DFT results

Compound	Symmetry	Case	Theory	Electronic density of states near the Fermi level (within about 0.4 eV) [states/eV per atom]
Ge₇Si₃C₄	Cm, #8	neutral germanium vacancy (site 3 of 7), 42-atom cell	HSE06	0.155